Simulation summary

r2SCAN+U predicts that the thallium neptunium oxide Tl2Np2O7 (space group C2/m) has an abs(m_spin) on Np (SOC) of 0.81 μ_B.
HSE06 gives Rb2(O2)Br (space group C2/m) a theoretical smallest direct band-gap energy E_g,dir of 2.77 eV.
r2SCAN predicts that Sc3HfNi4 intermetallic (space group I4/mmm) has an abs. cross section per particle volume (small sphere in water, 400–700 nm) of 18 μm²/μm³ and an abs. cross section per particle volume (small sphere in water, 700–1350 nm) of 10 μm²/μm³.
r2SCAN predicts that Sc5TiIr6 intermetallic (space group Immm) has an enthalpy of formation of -1.07 eV/atom.
HSE06 predicts that ordered Rb0.5K0.5Br (space group P4/mmm) has a theoretical band-gap energy of 5.56 eV.
r2SCAN gives TaW4Si10 (space group I4/mmm) a C11 of 401 GPa, a C12 of 142 GPa, a C13 of 101 GPa, a C33 of 552 GPa, a C44 of 219 GPa and a C66 of 213 GPa.
HSE06 predicts that the yttrium silver sulfide YAg3S3 (space group R-3) has a theoretical smallest direct band-gap energy E_g,dir of 2.25 eV and a theoretical E_g (with SOC) of 2.25 eV.
r2SCAN predicts that AlPO4 (space group P-1) has an energy above hull (E_hull) of 18 meV atom⁻¹, an energy of cohesion of 5.90 eV/atom and a density of 1.65 g/cm^3. As measured, AlPO4 (berlinite, P3121) has a density of 2.64 g/cm³ (natural crystal).
r2SCAN predicts that V6MnIn intermetallic (space group Pm-3) has an abs. cross section per particle volume (small sphere in water, 400–700 nm) of 12 μm²/μm³ and an abs. cross section per particle volume (small sphere in water, 700–1350 nm) of 3.1 μm²/μm³.
r2SCAN+U gives the manganese vanadium tungsten oxide MnVWO6 (space group P-1) a bulk-to-shear modulus ratio of 1.93, a longitudinal acoustic velocity of 5.75 km s⁻¹, a shear sound velocity of 3.18 km s⁻¹, a mean acoustic wave velocity of 3.54 km s⁻¹, a θ_D of 471 K and an amorphous limit of the lattice thermal conductivity of 1.3 W/(m·K).
r2SCAN predicts that the manganese aluminum boride MnAlB (space group C2/m) has a C44 of 142 GPa, a C55 of 171 GPa, a C66 of 132 GPa, a C15 of -9.8 GPa, a C25 of 0.3 GPa and a C35 of -18.0 GPa.
r2SCAN predicts that UPdCu4 intermetallic (space group F-43m) has an avg. Bader charge (U) of 1.47 e, an avg. Bader charge (Pd) of -0.63 e and an avg. Bader charge (Cu) of -0.21 e.